Computed values

V2Rh5Pt [Amm2] | r2SCAN meta-GGA | average Bader volume of V: 9.0 Å³ | average Bader volume of Rh: 14.8 Å³ | average Bader volume of Pt: 16.9 Å³
Ca6Ir7Al16 [Fm-3m] | r2SCAN meta-GGA | absorption cross section per unit volume of a small sphere in water from 400 to 700 nm: 22 μm²/μm³ | absorption cross section per unit volume of a small sphere in water from 700 to 1350 nm: 6.4 μm²/μm³
MnFeO(BO3) [Pnma] | r²SCAN+U | number of electrons in occupied 3d states per Mn atom: 5.2 | DOS-weighted average of E − E_VBM over occupied Mn 3d states: -2.66 eV | number of electrons in occupied 3d states per Fe atom: 5.7 | DOS-weighted average of E − E_VBM over occupied Fe 3d states: -7.14 eV | number of electrons in occupied 2p states per B atom: 1.0 | DOS-weighted average of E − E_VBM over occupied B 2p states: -6.40 eV
La3SbSe2 [Immm] | r²SCAN+rVV10 | average Bader volume of La: 23.9 Å³ | average Bader volume of Sb: 42.0 Å³ | average Bader volume of Se: 34.2 Å³
CoNi4Al5 [P4/mmm] | r2SCAN meta-GGA | site-resolved magnetic moment (Co): 0.72 μB
Ag5AuSe4 [C2/m] | r2SCAN meta-GGA | imaginary dielectric function ε2 (interband only) at 3 eV: 8.9 | imaginary dielectric function ε2 (interband only) at 5 eV: 7.1
CaMg3Au2 [Pmc21] | r2SCAN meta-GGA | electric field gradient Vzz at Ca: 0.99 ×10²¹ V/m² | Ca quadrupolar asymmetry parameter ηQ: 0.17 | Ca quadrupolar coupling constant CQ (absolute value): 0.980 MHz | position of the highest-frequency peak in the calcium NQR spectrum: 0.209 MHz
MgInRhO4 [P4122] | r2SCAN meta-GGA | bandgap (r2SCAN, SOC not included): 1.88 eV
HgInTeI [P3m1] | r²SCAN+rVV10 | valence-band separation Ev1 − Ev2: 0.68 eV
FrIrTeO6 [Imma] | r2SCAN meta-GGA | magnitude of ms(Ir) with SOC: 0.58 μB
La5C2Cl9 [P-1] | r2SCAN meta-GGA | energy above the hull (EAH): 0.0 meV/atom | cohesive energy per atom: 5.21 eV per atom | ρ: 4.31 g/cm3
Ba2BeNpSe5 [Cmc21] | r²SCAN+rVV10 | magnetization M: 0.00 Bohr magnetons per atom